{"compound": "CuGeO3", "space_group": "R-3", "method": "DFT (r2SCAN)", "E above hull [meV/atom]": 53, "energy of cohesion [eV per atom]": 4.61, "calculated density [g/cm3]": 3.59, "experimental value": "CuGeO3 (Pmma): density 5.1 g/cm³ (300 K)"}